Calculated properties

Within LAK, interstitial O in a stack of amorphous Ta2O5 between TiN(001) electrodes with 5.2 more O per nm² (1.8 Å from the electrode's outer plane at interface 2, 8.6×10¹³ per cm²) (remark: one site in one model; includes another atom's leaving its site) is found to have a number of Bader electrons that the electrode gains from the defect of -1.40 and a Bader charge of the O atom of -1.07 e. Within LAK, interstitial fluorine in an a-HfO₂ stack contacted on both sides by TiN(001) electrodes (interface 1, 1.7 Å from the electrode's surface plane, 8.6×10¹³ /cm²) (remark: one site in one model) is found to have a number of Bader electrons that the electrode gains from the defect of -0.49 and a Bader charge of the F atom of -0.80 e.